Calculated properties

r2SCAN+rVV10 predicts that ZnAlSbTe (No. 160) (T = 600 K) has a frequency ω at which the normalized cumulative κL of 100 nm grains reaches 50% of 59 1/cm and a frequency ω at which the normalized cumulative κL of 100 nm grains reaches 90% of 98 1/cm.
r2SCAN predicts that NbP2S8 (P-4n2) (at 600 K) has a frequency ω at which the normalized cumulative κL of 100 nm grains reaches 50% of 39 1/cm and a frequency ω at which the normalized cumulative κL of 100 nm grains reaches 90% of 108 1/cm.
r2SCAN predicts that Bi2TiO5 (No. 36) (T = 300 K) has a frequency ω at which the normalized cumulative κL of 100 nm grains reaches 50% of 53 1/cm and a frequency ω at which the normalized cumulative κL of 100 nm grains reaches 90% of 533 1/cm.
r2SCAN predicts that Sr2PbF6 (No. 71) (T = 300 K) has a frequency ω at which the normalized cumulative κL of 100 nm grains reaches 50% of 55 1/cm and a frequency ω at which the normalized cumulative κL of 100 nm grains reaches 90% of 200 1/cm.